Compound	System	Functional	Remark	Result
interstitial H in amorphous In-Ga-Sn-Zn oxide (In:Ga:Sn:Zn = 2:1:1:2)	Fermi level at the conduction band minimum, against ½H2	r²SCAN	a learned potential made the glass; not checked against measurements	standard deviation over samples of the formation energy at the most stable site (charge +1) 0.19 eV; standard deviation over samples of the formation energy at the most stable site (charge -1, counting only the hydride at -1) 0.30 eV
H interstitial in an amorphous In-Si mixed oxide (In:Si = 14:1 by moles of metal)	Fermi level at the conduction band minimum, against ½H2	HISS	a learned potential made the glass; not checked against measurements	standard deviation over samples of the formation energy at the most stable site (charge +1) 0.22 eV; standard deviation over samples of the formation energy at the most stable site (charge -1, counting only the hydride at -1) 0.36 eV
an O vacancy in amorphous In-Ga-Zn oxide (In:Ga:Zn = 1:1:4)	Fermi level at the conduction band minimum, against ½O2	HISS	a learned potential made the glass; not checked against measurements	standard deviation over samples of the formation energy at the most stable site (charge +2) 0.26 eV